Computed values

Q: What does DFT-r2SCAN give for Hf2 O6 Pd1 in #60?
A: The cell volume per atom is 11.7 Å³ per atom.

Q: What does DFT-r2SCAN give for Ca1 N4 Ni5 in #2?
A: The mass density is 5.26 g/cm^3, the decomposition energy (negative if stable) is 86 meV atom⁻¹, the cohesive energy (E$_{coh}$) is 4.60 eV/atom and the N(E$_{F}$) is 0.40 per eV per atom.